Calculated properties

Compound	Space group	System	Theory	Ead (intact NH₃, r2SCAN) [eV]
Y₂CO	#141	(100) surface	DFT (r2SCAN)	-0.75
Ce₂HfN₃ (cerium hafnium nitride)	#164	(101̄2) surface	DFT (r2SCAN)	-0.68
Sc₅As₃Se₂	#164	(101̄2) surface	DFT (r2SCAN)	-1.19
Ti₂W₂C₃ (titanium tungsten carbide)	#65	(201) surface	DFT (r2SCAN)	-0.95